Calculated properties

* Cu(111) with its terrace covered by 4.6 Cl per nm², etch step *CuCl + *Cl → CuCl2(g) (the Cu is an adatom, and takes Cl from the terrace), surface unit cell of 0.88 nm²: rev-vdW-DF2//r2SCAN+rVV10 (remark: not checked against measurements; its electronic state is in doubt; the open-shell product is less sure) reaction energy (to the separated products) 2.65 eV, desorption energy of the gaseous product 3.01 eV
* amorphous SiO2 with 4.1 OH per nm², reaction O-[C4H12NSi]* + HfCp2Cl2 → O-Hf(C5H5)2Cl* + [C4H12NSi]Cl (HfCp2Cl2 = dichlorobis(cyclopentadienyl)hafnium) at a full inhibitor layer of bis(dimethylamino)dimethylsilane (bound by SiMe2(NMe2)2 + H* → SiC4H12N* + C2H7N; 2.1 per nm²), 1.45 nm² cell: optB88-vdW//r2SCAN+rVV10 (remark: not checked against measurements; one patch of a glass that a learned potential made; the slab has a lower form) reaction energy (from the separated reactants to the adsorbed products) 0.79 eV, reaction energy (from the separated reactants to the separated products) 0.32 eV
* fluorinated α-Al2O3(0001) with 15.3 F/nm², ligand transfer F* + Zn(CH3)2 → CH3* + ZnF(CH3), which hands CH3 to a top Al atom (originally bonded to 3 O and 3 F), surface unit cell of 1.37 nm²: RPBE//r2SCAN+rVV10 (remark: not checked against measurements; a surface atom is also pulled from its site) reaction energy (from the separated reactants to the adsorbed products, before desorption) 1.53 eV
* dissociation step *Ti(CH3)(NH3)Cl3 → *Ti(CH3)Cl3 + *NH3 on the (100) facet of TiN terminated by both N and Ti: r2SCAN+rVV10//rev-vdW-DF2 (remark: this method puts whole depositions too far uphill) reaction energy (each species adsorbed separately) 0.03 eV
* H–P bond scission of PH* to H* + P* over Co(0001): optB88-vdW//rev-vdW-DF2 (remark: not checked against measurements) reaction energy (each species adsorbed separately) -0.55 eV
* NH3* + O* → NH2* + OH* on the Si-terminated PtSi(011) surface (b < a < c): RPBE//rev-vdW-DF2 (remark: not checked against measurements; the surface itself rearranges) reaction energy (each species adsorbed separately) -1.12 eV
* fragmentation of adsorbed CHOH into CH and OH adspecies on Si-terminated Mo5Si3(110): optB88-vdW//rev-vdW-DF2 (remark: not checked against measurements) reaction energy (each species adsorbed separately) -1.51 eV
* the reaction NbH3(Cp)* → NbH2(Cp)* + H* on Si-terminated NbSi2(10-12): rev-vdW-DF2 (remark: this method puts whole depositions too far uphill; the surface itself rearranges) reaction energy (each species adsorbed separately) -0.58 eV
* hydroxylated monoclinic ZrO2(-111), with 4.5 bridging OH per nm², reaction [C4H9S]* + Ru(EtCp)2 → EtCp* + [C4H9S]Ru(EtCp)* (Ru(EtCp)2 = bis(ethylcyclopentadienyl)ruthenium) at a full inhibitor layer of butanethiol (bound by BuSH + OH* → C4H9S* + H2O; 3.0 per nm²), less one molecule per cell,, 1.33 nm² cell: optB88-vdW//r2SCAN+rVV10 (remark: not checked against measurements) reaction energy (from the separated reactants to the adsorbed products) 0.40 eV
* Ta(NH)Br5_ad + H_ad → Ta(NH)Br4_ad + HBr_ad on TaN(10-11) (ε phase, N-terminated): optB88-vdW//rev-vdW-DF2 (remark: this method puts whole depositions too far uphill) reaction energy (each species adsorbed separately) -0.10 eV
* fragmentation of adsorbed Co(CH2CHCH2)(CO)3 into Co(CO)3 and CH2CHCH2 adspecies on Si-terminated CoSi2(111): optB88-vdW//rev-vdW-DF2 (remark: this method puts whole depositions too far uphill; an adsorbed state has a lower form, perhaps behind a barrier) reaction energy (each species adsorbed separately) -1.43 eV
* cyclo[CH(SiI2)CHCHCHCH]* → C5H5* + SiI2* on the Si-terminated IrSi(011) surface (b < a < c): r2SCAN+rVV10//rev-vdW-DF2 (remark: not checked against measurements) reaction energy (each species adsorbed separately) 0.31 eV
* SiCl2I* → SiCl2* + I* on the Si-terminated (10-11) surface of hexagonal MoSi2: r2SCAN+rVV10//rev-vdW-DF2 (remark: not checked against measurements; the surface itself rearranges) reaction energy (each species adsorbed separately) -0.86 eV
* bare W(110), reaction Ta(NtBu)(NMe2)3 → C10H26N4Ta* + H* (by C-H scission; Ta(NtBu)(NMe2)3 = (tert-butylimido)tris(dimethylamido)tantalum) at a full inhibitor layer of butanethiol (bound by BuSH → C4H9* + S* + ½ H2; 2.7 per nm²), less one molecule per cell,, 1.48 nm² cell: optB88-vdW//r2SCAN+rVV10 (remark: not checked against measurements; the inhibitors move aside, over an unknown barrier) reaction energy (from the separated reactants to the adsorbed products) -1.61 eV
* CHC(O)NC* → CNCO* + CH* on Ru(10-15): optB88-vdW//rev-vdW-DF2 (remark: not checked against measurements) reaction energy (each species adsorbed separately) -0.42 eV
* dissociation step *AlH(CH3)2 → *AlH(CH3) + *CH3 on the (110) facet of RhAl terminated by both Al and Rh: r2SCAN+rVV10//rev-vdW-DF2 (remark: this method puts whole depositions too far uphill; a bond is so stretched that an adsorbate may be little more than its pieces) reaction energy (each species adsorbed separately) -0.35 eV
* non-crystalline HfO2 with 6.7 surface OH groups per square nanometer, reaction O-H* + Mo(C6H6)2 → O-Mo(C6H6)(C6H6·H)*, 1.19 nm² surface unit cell: r2SCAN+rVV10 (remark: not checked against measurements; a structure isn't fully relaxed; one patch of a glass that a learned potential made) reaction energy (from the separated reactants to the adsorbed products) -0.15 eV
* CH3Cl(ads) → CH3(ads) + Cl(ads) on Si-terminated Mo3Si(110): r2SCAN+rVV10//rev-vdW-DF2 (remark: not checked against measurements) reaction energy (each species adsorbed separately) -1.27 eV
* elementary step MoO2F* + * → MoOF* + O* on Mo(110): r2SCAN+rVV10//rev-vdW-DF2 (remark: this method puts whole depositions too far uphill) reaction energy (each species adsorbed separately) -0.43 eV
* H-covered Si(110) surface, apart from the reacting sites, reaction Si2H5* → SiH* + SiH4(g) (elimination from an adsorbed fragment; the group's SiH3 leaves with one of its own H atoms) at two bonded surface atoms (Ge-Si2H5 and Ge-H), surface cell area 1.25 nm²: r2SCAN+rVV10 (remark: not checked against measurements) reaction energy (to the separated products) 2.07 eV
* Si(100)-(2×1) surface with every surface dimer terminated by one H per atom, etch step (*Si)SiH3 + *Si-H → *Si-*Si + SiH4(g), where the two that stay were already bonded before the step (SiH4 leaving, with a neighbour's H; once the site has reacted with 2 H2), surface unit cell of 1.18 nm²: HSE06-D3(BJ)//r2SCAN+rVV10 with a ωB97M-V cluster correction (remark: not checked against measurements) reaction energy (to the adsorbed products, before desorption) 1.71 eV
* CH3CH(CH2)CH3* → CH3C(CH2)CH3* + H* on the Al-terminated θ-CuAl2(001) surface: rev-vdW-DF2 (remark: not checked against measurements) reaction energy (each species adsorbed separately) 0.27 eV
* amorphous hydrogenated silicon carbonitride (a-SiCN:H) containing 21 at.% hydrogen (Si46N32C26H28 model), reaction Si-N + HF → Si-F + H-N of one molecule with one Si-N bond, one reaction site chosen for its low-lying saddle point, scissile bond 1.77 Å, target Si with a first shell of 1 H and 3 N, leaving N shared by 3 Si at 113° and 116° to the scissile bond: PBE0-D3(BJ) on r2SCAN+rVV10 geometries (remark: the same calculation in r2SCAN+rVV10 missed its lab check on reaction energies; the glass is a bond-switching model; this glass's gap and easiest reactions may be those of defects) reaction energy (from the free gas and the empty glass, negative if favourable) -1.30 eV
* Ge(111):F, reaction H2(g) + F* → H* + HF(g) (exchange with a surface group; the two bonds swap partners) at a surface Ge atom, surface cell area 1.25 nm²: rev-vdW-DF2//r2SCAN+rVV10 (remark: not checked against measurements; a state may be no true minimum) reaction energy (from the separated reactants to the adsorbed products, before desorption) -0.08 eV, desorption energy of the gaseous product 0.21 eV
* Ti(N(CH3)2)* → Ti* + N(CH3)2* on Ti5Si3(0001) (mixed Si/Ti termination): optB88-vdW//rev-vdW-DF2 (remark: this method puts whole depositions too far uphill; the program warned about an electronic state) reaction energy (each species adsorbed separately) -0.02 eV
* Rh(CH2CHCH2)(CO)2* → Rh(CH2CHCH2)(CO)* + CO* on Rh(111): RPBE//rev-vdW-DF2 (remark: this method puts whole depositions too far uphill) reaction energy (each species adsorbed separately) -0.14 eV
* the reaction (Cp)* → CHCHCHCHCH* on Ni/Si-terminated NiSi(010) (axes b < a < c): r2SCAN+rVV10//rev-vdW-DF2 (remark: not checked against measurements; the surface itself rearranges) reaction energy (each species adsorbed separately) 0.46 eV
* the reaction AlBrI3* → AlI3* + Br* on Al-terminated Al3Ta(110): r2SCAN+rVV10//rev-vdW-DF2 (remark: this method puts whole depositions too far uphill; a bond is so stretched that an adsorbate may be little more than its pieces) reaction energy (each species adsorbed separately) -0.72 eV
* the reaction WOCl* → WO* + Cl* on Si-terminated tetragonal WSi2(112): RPBE//rev-vdW-DF2 (remark: this method puts whole depositions too far uphill) reaction energy (each species adsorbed separately) -0.16 eV
* reaction Si(CH3)(N(C(CH3)(NCH3))(CH3))* → Me-amd* + SiCH3* on Ir(111), Me-amd: N,N'-dimethylacetamidinate: optB88-vdW//rev-vdW-DF2 (remark: not checked against measurements) reaction energy (each species adsorbed separately) -0.36 eV
* amorphous Si3N4 with 4.3 NH2 and 4.3 NH per nm², reaction Ru(tmm)(CO)3 → Ru(tmm)(CO)2* + CO (Ru(tmm)(CO)3 = tricarbonyl(trimethylenemethane)ruthenium) at a full inhibitor layer of dichlorodimethylsilane (bound by SiMe2Cl2 + H* → SiC2H6Cl* + HCl; 2.6 per nm²), less one molecule per cell,, 1.16 nm² cell: r2SCAN+rVV10 (remark: not checked against measurements; its edge-sharing tetrahedra may be unusually reactive; one patch of a glass that a learned potential made; the slab has a lower form) reaction energy (from the separated reactants to the adsorbed products) 0.83 eV, reaction energy (from the separated reactants to the separated products) 0.92 eV
* otherwise clean Si0.75Ge0.25(001)-(2×1) coherently strained to Si (−1.0% strain), reaction H* + H* → H2(g) (recombinative desorption) at neighbouring atoms of two dimers in one row (Si-H and Ge-H), surface cell area 2.36 nm²: r2SCAN+rVV10 (remark: not checked against measurements; one random arrangement of the alloy) reaction energy (to the separated products) 1.31 eV, reaction energy (to the adsorbed products, before desorption) 1.25 eV, desorption energy of the gaseous product 0.06 eV